DFT results

Boltzmann equation in r²SCAN+U run on beta-B₄NiO₇, temperature: 300 (remark: without scattering by spins) finished: mean phonon thermal conductivity κph at 300 K calculated using r2SCAN with a Hubbard U correction = 36.6 W/mK, lattice thermal conductivity along the least conductive direction at 300 K (BTE, r2SCAN+U) = 33.42 W/mK, κL,max/κL,min at 300 K from the r²SCAN+U phonon BTE = 1.16